DFT results

We ran PBEsol on the (100) surface of CsCaMnCl6 (C2) (10.4 Å film) and found that its conduction band minimum below the vacuum level is 5.81 eV.
We ran r²SCAN+D3(BJ)-ATM on the Hf3ZrC2Sn2 (11-20) surface (P3m1, trigonal) (8.3 Å thick) (remark: doubtful: it includes the strain energy of another functional's geometry) and found that its E_surf is 2.28 J/m^2.
We ran r²SCAN+D3(BJ) on InSiS3 (C2/m, monoclinic) and found that its cell volume per atom is 21.8 Å³ per atom.
We ran LDA on a vanadium atom occupying a Mn lattice site in manganese aluminum (MnAl) (Pm-3m, cubic) (1 of 16 replaced) and found that its D(E) averaged from about 0.4 eV below to about 0.4 eV above E_F is 1.153 states/eV per atom, its DOS spin polarization near E_F is -55.24 %, its net magnetic moment of the simulation cell (spin only) is 31.82 μB and its maximum atom-resolved spin moment is 2.083 μB.
We ran WC on the L12-ordered AgCu3 (111) surface (8.6 Å thick) (remark: doubtful: it includes the strain energy of another functional's geometry) and found that its E_surf is 1.34 J/m^2.
We ran LDA on a Rh_Ir center in calcium iridate (CaIrO3) (P6_322, hexagonal) (1 of 6 replaced) and found that its D(E) averaged from about 0.4 eV below to about 0.4 eV above E_F is 0.437 states/eV per atom.
When an Au_Pt center (6-fold site) in PuPt5 (F-43m, cubic) (1 of 20 replaced) is calculated with PBEsol (remark: not the ground state), the substitution energy E_sub is 0.39 eV.
We ran r2SCAN on a neutral V_Ag center in Fr2AgF6 (Fm-3m, cubic) (36 atoms per supercell) (remark: doubtful: the average over energy may be far from the value at the Fermi level itself, and can even change the other way) and found that its D(E) averaged from about 0.4 eV below to about 0.4 eV above E_F is 1.530 states/eV per atom.